DFT results

CsLuS2 (R-3m, #166); revTPSS; orientationally averaged effective hole mass (harmonic average): 0.476 m₀
TaMoCo4 (P-6m2, #187); GGA-PBE (remark: doubtful: it includes the strain energy of another functional's geometry); E_form: -0.1 eV atom⁻¹
CdCoO2 (Pmmm, #47), at 4.5 gigapascals; SCAN; total magnetic moment per atom: 0.0 μB/atom
Sn5MgO6 (P4mm, #99), at 4 gigapascals; HSE06@PBE; calculated E_g: 0.4 eV